First-principles data

According to HSE06, a vacant Ga site neighboring Be replacing Ga (Vac_Ga–Be_Ga) in GaN (charge -2, spin 1, about C1 symmetry, nucleus: Ga with 4 N at 1.93 to 1.97 Å, 1.93 Å from the atom with the most spin) (remark: the isotropic part lacks core polarization) has a principal ⁶⁹Ga hyperfine value (smallest in size) of -54.1 MHz, a principal ⁶⁹Ga hyperfine value (middle in size) of -59.4 MHz and a principal ⁶⁹Ga hyperfine value (largest in size) of -61.3 MHz.

At the HSE06 level, interstitial Ta (Ta_i) in AsGa (charge +2, spin 3/2, about Td symmetry, nucleus: Ga with 4 As at 2.44 to 2.47 Å, 6.22 Å from the atom with the most spin, mean of 12 alike) (remark: the isotropic part lacks core polarization) shows a principal ⁶⁹Ga hyperfine value (smallest in size) of 2.40 MHz, a principal ⁶⁹Ga hyperfine value (middle in size) of 2.52 MHz and a principal ⁶⁹Ga hyperfine value (largest in size) of 2.85 MHz.